First-principles data

| compound | lab value | theory | calculated lowest direct bandgap [eV] |
|---|---|---|---|
| gamma-CuBr | band gap 3.08 eV | HSE06 | 2.22 |